Simulation summary

Ge2Pd6Si (P3) ((0001)-plane biaxial strain: +1.6%) was studied in DFT (PBE), where its (0001) out-of-plane strain equals -2.994 %.